With r2SCAN, we obtain for Pd6PtCr [P4/mmm] a minimum optical phonon frequency ω_min at the Γ point (imaginary modes negative) of 67.65 cm^-1.
Calculations on SnTiCa2O6 [Fm-3m] with PBEsol yield a minimum optical phonon frequency ω_min at the Γ point (imaginary modes negative) of -225.6 cm^-1, a one-third of the trace of the high-frequency dielectric tensor of 4.943, a static refractive index n(0) averaged over directions of 2.223 and a Δn (ne − no) of 0.000.
With SevenNet-l3i5 (machine-learned potential), we obtain for YRu2NiGa4 [R-3m] a minimum optical phonon frequency ω_min at the Γ point (imaginary modes negative) of 77.61 cm^-1.
With PBEsol, we obtain for Zn2BaO3 [Immm] a minimum optical phonon frequency ω_min at the Γ point (imaginary modes negative) of 85.67 cm^-1, a one-third of the trace of the high-frequency dielectric tensor of 4.862 and a static refractive index n(0) averaged over directions of 2.205.
With SevenNet-l3i5 (machine-learned potential), we obtain for TaLa2SrO6 [R-3] a minimum optical phonon frequency ω_min at the Γ point (imaginary modes negative) of 95.15 cm^-1.
With PBEsol, we obtain for RhAgSi2 [P2_1/m] a minimum optical phonon frequency ω_min at the Γ point (imaginary modes negative) of 74.59 cm^-1.
With SevenNet-0 (machine-learned potential), we obtain for HgAg2SiSTe3 [Cm] a minimum optical phonon frequency ω_min at the Γ point (imaginary modes negative) of 18.41 cm^-1.
With SevenNet-l3i5 (machine-learned potential), we obtain for Bi2FeCoO8 [Cmmm] a minimum optical phonon frequency ω_min at the Γ point (imaginary modes negative) of 63.01 cm^-1.
With LDA, we obtain for CoFeTaTi [F-43m] a minimum optical phonon frequency ω_min at the Γ point (imaginary modes negative) of 169.7 cm^-1.
Calculations on Bi2Sb2Te3S3 [Pm] with PET-MAD-S 1.6+D3(BJ) (machine-learned potential) yield a minimum optical phonon frequency ω_min at the Γ point (imaginary modes negative) of -52.89 cm^-1.
With PET-MAD-S 1.6 (machine-learned potential), we obtain for ZrHfZn2N4 [P2/m] a minimum optical phonon frequency ω_min at the Γ point (imaginary modes negative) of 55.63 cm^-1.
Calculations on Zr2HfBa3Sb6 [C2/m] with PBEsol yield a minimum optical phonon frequency ω_min at the Γ point (imaginary modes negative) of 56.01 cm^-1.
Calculations on Ti3SiGe [Cmcm] with PBEsol yield a minimum optical phonon frequency ω_min at the Γ point (imaginary modes negative) of 75.25 cm^-1.
Calculations on GaHg2LiTe4 [I-4] with MACE-MPA-0 (machine-learned potential) yield a minimum optical phonon frequency ω_min at the Γ point (imaginary modes negative) of 28.20 cm^-1.
Calculations on Ca2Sr2Sb2S [I4/mmm] with PBEsol yield a minimum optical phonon frequency ω_min at the Γ point (imaginary modes negative) of 50.30 cm^-1.
Calculations on CoIr2Ta [Amm2] with MACE-MPA-0 (machine-learned potential) yield a minimum optical phonon frequency ω_min at the Γ point (imaginary modes negative) of 85.57 cm^-1.
With LDA, we obtain for alpha-krypton difluoride (under 4 GPa) a minimum optical phonon frequency ω_min at the Γ point (imaginary modes negative) of 201.5 cm^-1.
With r2SCAN, we obtain for InLiRb2H6 [Fm-3m] a minimum optical phonon frequency ω_min at the Γ point (imaginary modes negative) of 99.90 cm^-1.
With PBEsol, we obtain for Cr3La2Si [P6_3/mmc] a minimum optical phonon frequency ω_min at the Γ point (imaginary modes negative) of 69.62 cm^-1.
Calculations on NiPtZr3Hf3 [R3] with PET-OMat-S (machine-learned potential) yield a minimum optical phonon frequency ω_min at the Γ point (imaginary modes negative) of 61.48 cm^-1.
Calculations on PbHgCu2S4 [I-42m] with PET-MAD-S 1.6 (machine-learned potential) yield a minimum optical phonon frequency ω_min at the Γ point (imaginary modes negative) of 46.70 cm^-1.
With MACE-MPA-0 (machine-learned potential), we obtain for MnVZr2Ge2 [P-4m2] a minimum optical phonon frequency ω_min at the Γ point (imaginary modes negative) of 93.27 cm^-1.
With MACE-MPA-0 (machine-learned potential), we obtain for Mn6ZnSnN2 [P4/mmm] a minimum optical phonon frequency ω_min at the Γ point (imaginary modes negative) of 85.26 cm^-1.
Calculations on Ni2AgAl3 [P3m1] with EAM (force field) (remark: doubtful: it relaxed to a cell whose proportions differ from the given one's by over 8%) yield a minimum optical phonon frequency ω_min at the Γ point (imaginary modes negative) of 50.12 cm^-1.